crystal, symmetry, method, ΔH_mix relative to NiPtBi2 (P-3m1) and PdPtBi2 (P-3m1) [meV per atom]
NiPdPt2Bi4, "P2/m, monoclinic", PET-OMat-S (machine-learned potential), 9.419